F impurity at the Σ9 (114)[1-10] symmetric tilt grain boundary in body-centered cubic Mo, preferred interstitial site, areal solute density 1/0.84 nm⁻² by r2SCAN meta-GGA (remark: this method missed its lab check) => segregation energy from a substitutional site in bulk Mo (negative if bound) -2.78 eV